| crystal | space group | case | functional | change in total magnetic moment of the cell on adding one Cu atom [μB] |
|---|---|---|---|---|
| Hg2GeTe2Se2 | C2 | interstitial Cu | r2SCAN+rVV10 | 0.00 |
| Cd₈Te₇Se | F4̄3m | Cu interstitial defect | r2SCAN+rVV10 | 0.00 |